Computed values

When Co3V4Ta2C3 (space group C2/c, no. 15) is calculated with r²SCAN, the number of electrons in occupied 2p states per C atom is 3.3 and the occupied C 2p band centre relative to EF is -4.79 eV.